Simulation summary

Compound & Symmetry & Case & Theory & Remark & Calculated band gap [eV] & measured \\
\hline
Ga4BN4As & R3m & at 1 GPa & LDA & - & 0.00 & - \\
Ca4Cd2As2BiSb & Cm & lattice fixed to that of Ca4Mg2As2BiSb & r2SCAN & - & 0.85 & - \\
C4H8N10O8 & P-1 & - & HSE06+D3(BJ) & - & 3.70 & - \\
layered hexagonal MgMoN2 & - & +1% uniaxial strain parallel to [11-20] & PBEsol0 & - & 2.01 & - \\
NbW3NiSi7 & Pmm2 & - & PBEsol & - & 0.00 & - \\
CrPtF6 & P-1 & moments aligned ferromagnetically & HSE06 & - & 2.98 & - \\
W2IrCo2Si4 & P3m1 & - & optB86b-vdW & - & 0.00 & - \\
ordered AlAs0.75Sb0.25 & R3m & -2% uniaxial strain parallel to [0001] & LAK & - & 1.33 & - \\
CuBi & Pmma & +2% biaxial strain in the (001) plane & LDA & - & 0.00 & unstrained CuBi (NiAs type, P63/mmc): band gap 0 eV (a metal, no gap) \\
MoBiF6 & R-3 & - & r2SCAN50 & - & 7.34 & - \\
LaBiTe & P4/nmm & - & HSE06 & - & 0.00 & - \\
NaAu3HfTe4 & P-43m & +3.6% (001) biaxial strain & TPSS & - & 0.47 & - \\
VWO4 & Pmn21 & - & PBEsol+DMFT & - & 0.00 & - \\
ScTaRuIn & P4mm & - & r2SCAN & - & 0.00 & - \\
Rb3CrTe4 & I-43m & -1.5% (001) biaxial strain, out-of-plane dimension fixed & HSE06 & - & 0.00 & - \\
BeAg2PbSe4 & I-4 & - & HSE06 & - & 0.62 & - \\
SbInO3 & Pnma & +3.6% shear strain between [010] and [001] & DSH & - & 3.28 & - \\
WAu4 & I4/m & uniaxial strain ∥ [100]: +2%, transverse dimensions constant & PBEsol & - & 0.00 & - \\
OsO4 (osmium(VIII) oxide) & C2/c & at a pressure of 1.5 GPa & LDA & - & 3.07 & - \\
Hf4GaGeB2 & P-6m2 & - & WC & - & 0.00 & - \\
SrCu2O2 & I41/amd & - & LDA & doubtful: the result may owe much to the strain of another method's geometry & 1.84 & band gap 3.3 eV (298 K) \\
Bi2S3 (bismuth(III) sulfide) & P31c & -1.6% (0001) biaxial strain & MN12-SX & - & 1.69 & unstrained Bi2S3 (orthorhombic, Pnma): band gap 1.3 eV \\
Ni3Au & P6_3/mmc & - & HSE06 & - & 0.00 & - \\
Ba2LaTaO6 & R-3 & +0.75% uniaxial strain parallel to [1-100] & HSE06 & doubtful: the cells may differ in a second way, such as a distortion that only some of them made, so their differences needn't come from the stated change & 5.09 & - \\